- N adsorbed on clean Cu(111), coverage 1.5 nm⁻², surface unit cell of 0.66 nm²: r2SCAN+rVV10 mean Bader charge (added N bonded to 3 Cu, in an fcc hollow) -0.97 e, mean N-Cu bond length (added N bonded to 3 Cu, in an fcc hollow) 1.817 Å
- initially bare (100)-oriented MgO after a surface uptake of 0.7 × 10¹⁴ HCl/cm², surface unit cell of 1.41 nm²: r2SCAN+rVV10 mean Bader charge (added H bonded to 1 O) 0.58 e, mean H-O bond length (added H bonded to 1 O) 1.009 Å